First-principles data

## Co3Ni in Pm-3m
EAM (force field) results
relative energy E_rel (reference: P2/m structure): 54.96 meV/atom